First-principles data

PBEsol predicts that the [010]-oriented step edge on the (100) face of titanium nitride (TiN) (space group Fm-3m) (non-reconstructed (601) vicinal slab, 1 ML step height, 12.6 Å terrace width) (remark: rough, as it depends on the slab's thickness; such dipoles came out smaller than the few measured ones) has an electric dipole moment of one repeat length of step (positive for work function change ΔΦ < 0) of 0.008 D.
PBEsol predicts that the [11-2]-oriented open step edge on the (111) face of Al (space group Fm-3m) (non-reconstructed (243) vicinal slab, 1 ML step height, 8.5 Å terrace width) (remark: such dipoles came out smaller than the few measured ones) has an electric dipole moment of one repeat length of step (positive for work function change ΔΦ < 0) of -0.086 D.
LDA on rescaled PBEsol geometries gives the step along [0-11] (that of faces tilted towards (100)) on the (211) surface of Mo (space group Im-3m) (unreconstructed, one layer high, from the vicinal (311) surface with terraces 7.2 Å wide) (remark: such dipoles came out smaller than the few measured ones) an electric dipole moment of one repeat length of step (positive for work function change ΔΦ < 0) of 0.150 D.
PBEsol gives the step along [001] on the (110) surface of RuAl (space group Pm-3m) (unreconstructed, one layer high, from the vicinal (430) surface with terraces 14.7 Å wide, lowest-energy edge termination in PBEsol at midway chemical potentials, whose least coordinated atom is Al with 8 neighbours, with 0.5 more Al atoms per period than the crystal and its terraces would have) (remark: such dipoles came out smaller than the few measured ones) an electric dipole moment of one repeat length of step (positive for work function change ΔΦ < 0) of 0.209 D.
r²SCAN+rVV10 on rescaled PBEsol geometries predicts that the [1-210]-oriented step edge, as found on vicinal surfaces inclined toward (10-10), on the (10-11) face of Ru (space group P6<sub>3</sub>/mmc) (vicinal surface: (20-21), unreconstructed, step height: one layer, terrace width: 8.5 Å, terrace termination: short d<sub>12</sub>, edge termination: 2nd lowest PBEsol energy, min. CN: 6 (Ru)) (remark: run without spin, though a magnetic state lies lower; such dipoles came out smaller than the few measured ones) has an electric dipole moment of one repeat length of step (positive for work function change ΔΦ < 0) of 0.304 D.
LDA on rescaled PBEsol geometries gives the step along [1-12] on the (110) surface of Cu (space group Fm-3m) (unreconstructed, one layer high, from the vicinal (13 11 -1) surface with terraces 12.4 Å wide) (remark: rough, as it depends on the slab's thickness; such dipoles came out smaller than the few measured ones) an electric dipole moment of one repeat length of step (positive for work function change ΔΦ < 0) of 0.029 D.
LDA on rescaled PBEsol geometries predicts that the ledge along [011] on the (100) surface terminated by the Al layer of intermetallic NiAl (space group Pm-3m) (unreconstructed, stoichiometric single-layer step, from vicinal (2 -1 1) with terrace width 4.0 Å, most stable edge termination in PBEsol at midpoint chemical potentials, its lowest-coordinated atom being 6-fold coordinated Al) (remark: rough, as it depends on the slab's thickness; such dipoles came out smaller than the few measured ones) has an electric dipole moment of one repeat length of step (positive for work function change ΔΦ < 0) of 0.006 D.
PBEsol gives the close-packed B-type step (triangular microfacet) on the (111) surface of nickel silicide (NiSi<sub>2</sub>) (CaF2-type, no reconstruction, vicinal (553) with 14.3 Å wide terraces ending in a complete Si-Ni-Si trilayer, step one trilayer high, lowest-energy edge (PBEsol, mid-range μ), stoichiometric, minimum edge CN = 6 on Ni) (remark: rough, as it depends on the slab's thickness; such dipoles came out smaller than the few measured ones) an electric dipole moment of one repeat length of step (positive for work function change ΔΦ < 0) of -0.141 D.
RPBE on rescaled PBEsol geometries gives the open step along [1-100] on the (0001) surface of Co (space group P63/mmc) (unreconstructed, one layer high, from the vicinal (1 1 -2 10) surface with terraces 6.1 Å wide, mean of two alternating steps) (remark: such dipoles came out smaller than the few measured ones) an electric dipole moment of one repeat length of step (positive for work function change ΔΦ < 0) of 0.364 D.
r²SCAN+rVV10 on rescaled PBEsol geometries gives the B step (close-packed, with a triangular microfacet) on the (111) surface of Al3Sc (L12 structure, unreconstructed, one layer high, from the vicinal (332) surface with terraces 13.3 Å wide, second lowest-energy edge termination in PBEsol at midway chemical potentials, whose least coordinated atom is Sc with 7 neighbours, with 0.33 more Sc atoms per period than the crystal and its terraces would have) (remark: such dipoles came out smaller than the few measured ones) an electric dipole moment of one repeat length of step (positive for work function change ΔΦ < 0) of 0.537 D.
PBEsol predicts that the close-packed B-type step (triangular microfacet) on the (111) surface of cobalt silicide (CoSi<sub>2</sub>) (CaF2-type, no reconstruction, vicinal (110) with 4.3 Å wide terraces ending in a complete Si-Co-Si trilayer, step one trilayer high, lowest-energy edge (PBEsol, mid-range μ), stoichiometric, minimum edge CN = 6 on Co) (remark: such dipoles came out smaller than the few measured ones) has an electric dipole moment of one repeat length of step (positive for work function change ΔΦ < 0) of 0.085 D.
PBEsol gives the [010]-oriented step edge on the (100) face of Rh (space group Fm-3m) (non-reconstructed (301) vicinal slab, 1 ML step height, 5.7 Å terrace width) (remark: such dipoles came out smaller than the few measured ones) an electric dipole moment of one repeat length of step (positive for work function change ΔΦ < 0) of 0.235 D.